Calculated properties

A defect pair of a Hf substitutional on Al and a Zr substitutional on Al in alpha-Al2O3 in R-3c (charge +1, spin 1/2, about C3 symmetry, nucleus: Al with 6 O at 1.81 to 1.99 Å, 2.93 Å from the atom with the most spin, mean of 3 alike) was studied in HSE06 hybrid DFT (remark: the isotropic part lacks core polarization), where its smallest-magnitude principal value of the ²⁷Al hyperfine tensor equals 3.00 MHz, its intermediate-magnitude principal value of the ²⁷Al hyperfine tensor equals 3.19 MHz and its largest-magnitude principal component of A(²⁷Al) equals 4.37 MHz.